Calculated properties

orthorhombic CuPt<sub>3</sub> (space group Cmmm, orthorhombic)
functional: HISS+SOC
density of states within about 0.2 eV of the Fermi energy: 0.537 states/eV per atom
mean Fermi velocity ⟨v<sub>F</sub>⟩: 6.209 10⁵ m/s